Simulation summary

Q: What does r2SCAN meta-GGA give for a tetragonal TiSb2(110) slab in #140 (outermost layer half a layer of Sb, subsurface Sb)?
A: The specific surface energy is 0.96 J/m2.

Q: What does r2SCAN meta-GGA give for a rhombohedral BaSeF6(10-10) slab in #166 (outermost layer F, subsurface 2 F and BaSe)?
A: The specific surface energy is 0.16 J/m2.

Q: What does r2SCAN meta-GGA give for the (100) surface plane of orthorhombic TiO(SO4) in #62 (outermost layer O, subsurface S)?
A: The specific surface energy is 0.55 J/m2.

Q: What does r2SCAN meta-GGA give for a trigonal Ba3Sc2WO9(10-11) slab in #164 (outermost layer half a layer of BaO, subsurface ScO2)?
A: The specific surface energy is 1.34 J/m2.

Task: estimate the r2SCAN meta-GGA result for a rhombohedral MgZr2(0001) slab in #166 (outermost layer half a layer of Mg, subsurface Zr).
Answer: specific surface energy 1.34 J/m2

Q: What does r2SCAN meta-GGA give for a rhombohedral SrZnCr2O8(10-14) slab in #148 (outermost layer O, subsurface O, O, O and SrZnCr2)?
A: The specific surface energy is 0.26 J/m2.

Task: estimate the r2SCAN meta-GGA result for the (0001) surface of NaNdS2 in R-3m (ending in half a plane of Na over S).
Answer: specific surface energy 0.50 J/m2

Task: estimate the r2SCAN+rVV10 result for a monoclinic Cu2HgGeTe2Se2(100) slab in #5 (outermost layer half a layer of Cu, subsurface Te).
Answer: specific surface energy 0.44 J/m2

Task: estimate the r2SCAN meta-GGA result for an orthorhombic Y6Mg5Bi(011) slab in #71 (outermost layer half a layer of Bi, subsurface Y).
Answer: specific surface energy 1.04 J/m2

Task: estimate the r2SCAN meta-GGA result for a trigonal Ba3SrTa2O9(01-12) slab in #164 (outermost layer half a layer of O, subsurface Ta).
Answer: specific surface energy 0.74 J/m2

Q: What does r2SCAN meta-GGA give for an orthorhombic Sc2GeS4(001) slab in #62 (outermost layer Ge, subsurface S and S)?
A: The specific surface energy is 0.43 J/m2.

Q: What does r2SCAN meta-GGA give for the (100) surface of Sr4Ti4O11 in Amm2 (ending in half a plane of Sr2O over O)?
A: The specific surface energy is 1.13 J/m2.